Task: estimate the r²SCAN result for MgTiCdGa in Pmmm (-0.5% biaxial strain in the (010) plane).
Answer: longest Ti–neighbour distance in the first coordination sphere 2.984 Å and out-of-plane strain normal to (010) 0.388 %

Q: What does HSE06 give for ordered Sr0.5Ca0.5Ti2O5 in P1, no. 1 (-1% biaxial strain in the (100) plane)?
A: The longest Ti–neighbour distance in the first coordination sphere is 2.012 Å and the out-of-plane strain normal to (100) is 0.646 %.

Q: What does r²SCAN give for Ti2CuAl in Pmmm, no. 47?
A: The longest Ti–neighbour distance in the first coordination sphere is 2.870 Å.

Q: What does r²SCAN give for Ti5Pb in Cmmm, no. 65 (+1% biaxial strain in the (001) plane)?
A: The longest Ti–neighbour distance in the first coordination sphere is 3.131 Å and the out-of-plane strain normal to (001) is -1.300 %.

Task: estimate the r²SCAN result for Ti4CN3 in Cmmm, no. 65.
Answer: longest Ti–neighbour distance in the first coordination sphere 2.157 Å

Task: estimate the r²SCAN result for TiMo3N4 in P2/m, no. 10 (+3% biaxial strain in the (001) plane).
Answer: longest Ti–neighbour distance in the first coordination sphere 2.173 Å and out-of-plane strain normal to (001) -1.519 %

Task: estimate the r²SCAN result for Ti5Cu6Al in Immm, no. 71.
Answer: longest Ti–neighbour distance in the first coordination sphere 3.229 Å

Task: estimate the r2SCAN+D3(BJ) result for TiSOCl6 in P-1, no. 2 (at 1 GPa).
Answer: longest Ti–neighbour distance in the first coordination sphere 2.457 Å and volumetric change -6.639 %

Task: estimate the r²SCAN result for Ti3Ni4Ge4 in Immm, no. 71.
Answer: longest Ti–neighbour distance in the first coordination sphere 2.774 Å

Q: What does HSE06 give for ordered Zr0.75Ti0.25Se2 in Cmmm, no. 65 (+3% uniaxial strain along [010])?
A: The longest Ti–neighbour distance in the first coordination sphere is 2.774 Å and the mean ε_trans is -0.446 %.

Task: estimate the r2SCAN+D3(BJ) result for TiPt2S5Se in Cm, no. 8 (-0.75% uniaxial strain along [100]).
Answer: longest Ti–neighbour distance in the first coordination sphere 2.608 Å and mean ε_trans 0.136 %

Task: estimate the r²SCAN result for Hf2TiPd4P4 in Pm, no. 6 (-2.25% uniaxial strain along [001]).
Answer: longest Ti–neighbour distance in the first coordination sphere 3.012 Å and mean ε_trans 0.790 %

Task: estimate the PBEsol result for CrTi2HfN4 in Cmmm, no. 65 (+1% uniaxial strain along [010]).
Answer: longest Ti–neighbour distance in the first coordination sphere 2.142 Å and mean ε_trans -0.161 %

Task: estimate the r²SCAN result for TiRhPtCu in Pmmm, no. 47.
Answer: longest Ti–neighbour distance in the first coordination sphere 2.799 Å

Task: estimate the r²SCAN result for ZrTiTa2N4 in Pmm2 (-2% biaxial strain in the (001) plane).
Answer: longest Ti–neighbour distance in the first coordination sphere 2.248 Å and out-of-plane strain normal to (001) 1.204 %

Task: estimate the r²SCAN result for Ti2Co3NiSiGe3 in P1, no. 1 (+1% uniaxial strain along [100]).
Answer: longest Ti–neighbour distance in the first coordination sphere 3.220 Å and mean ε_trans -0.249 %

Q: What does r²SCAN give for TiRh2Al5 in Cm, no. 8 (-0.8% uniaxial strain along [001])?
A: The longest Ti–neighbour distance in the first coordination sphere is 3.368 Å and the mean ε_trans is 0.291 %.

Task: estimate the HSE06+D3 result for Hf2TiS4Se2 in Cm, no. 8 (+1% biaxial strain in the (001) plane).
Answer: longest Ti–neighbour distance in the first coordination sphere 2.538 Å and out-of-plane strain normal to (001) -0.391 %

Task: estimate the r²SCAN result for HfTi7O16 in P1 (-1% uniaxial strain along [001]).
Answer: longest Ti–neighbour distance in the first coordination sphere 2.098 Å and mean ε_trans 0.377 %

Q: What does r²SCAN give for FeB-type TiSi?
A: The longest Ti–neighbour distance in the first coordination sphere is 2.753 Å.

Q: What does r²SCAN give for Ti2NbSb in Ama2, no. 40?
A: The longest Ti–neighbour distance in the first coordination sphere is 3.326 Å.

Q: What does r2SCAN+D3(BJ) give for TiMo3Se6Te2 in Imm2 (at 4 GPa)?
A: The longest Ti–neighbour distance in the first coordination sphere is 2.560 Å and the volumetric change is -7.287 %.

Q: What does r²SCAN give for Ti5C2N3 in Immm, no. 71 (-3% biaxial strain in the (001) plane)?
A: The longest Ti–neighbour distance in the first coordination sphere is 2.150 Å and the out-of-plane strain normal to (001) is 1.736 %.

Q: What does r²SCAN give for TaTi3Co12 in Immm, no. 71 (at 4.5 GPa) (remark: doubtful)?
A: The longest Ti–neighbour distance in the first coordination sphere is 2.580 Å and the volumetric change is -2.275 %.